## Ge (germanium) in Fd-3m, Pd_Ge at the perfect screw dislocation, Burgers vector 1/2⟨110⟩, line along ⟨110⟩, core structure: glide set, reconstructed with a double period, one defect per 16.1 Å of line
r²SCAN results
distance from Pd to its nearest atom (in the bulk, charge 0): 2.40 Å
Löwdin charge of Pd (in the bulk, charge 0): 0.40 e
relaxation volume (in the bulk, charge 0): -1.5 Å³